Calculated properties

| Compound | Space group | Case | Functional | Result |
|---|---|---|---|---|
| wurtzite BeTe | - | under biaxial strain of -0.75% in the (0001) plane | GFN1-xTB (tight binding) | energy difference ΔE with respect to the unstrained lattice 1.628 meV atom⁻¹; mean in-plane normal stress in the tension-positive convention -1.653 GPa |
| wurtzite CuCl | P63mc | +1% biaxial strain in the (0001) plane | GGA-PBE | energy difference ΔE with respect to the unstrained lattice 0.594 meV atom⁻¹; mean in-plane normal stress in the tension-positive convention 0.637 GPa |
| WGeO$_4$ | Pnna, #52 | under biaxial strain of +1% in the (010) plane | PET-OMAD-S (machine-learned potential) | energy difference ΔE with respect to the unstrained lattice 1.526 meV atom⁻¹; mean in-plane normal stress in the tension-positive convention 1.791 GPa |
| In2Ga2P3As | R3m | +1% uniaxial strain along [0001] | PET-OMat-S (machine-learned potential) | energy difference ΔE with respect to the unstrained lattice 0.875 meV atom⁻¹; uniaxial stress σ (positive in tension) 1.129 GPa |
| rutile TiO$_2$ | - | +2.4% strain along [001], no Poisson relaxation | GFN1-xTB (tight binding) | energy difference ΔE with respect to the unstrained lattice 4.902 meV atom⁻¹; uniaxial stress σ (positive in tension) 6.782 GPa |
| ScN | Fm$\bar{3}$m, #225 | +2% strain applied along the [111] axis | MACE-MPA-0 (machine-learned potential) | energy difference ΔE with respect to the unstrained lattice 5.779 meV atom⁻¹; uniaxial stress σ (positive in tension) 8.049 GPa |
| Cd3SSe2 | R3 | +3% biaxial strain in the (0001) plane, other dimensions held | Stillinger-Weber (force field) | energy difference ΔE with respect to the unstrained lattice 19.87 meV atom⁻¹; mean in-plane normal stress in the tension-positive convention 3.751 GPa |
| Cd$_6$Se$_5$Te | R3, #146 | +3% strain along [0001], no Poisson relaxation | bond-order (force field) | energy difference ΔE with respect to the unstrained lattice 6.152 meV atom⁻¹; uniaxial stress σ (positive in tension) 2.355 GPa |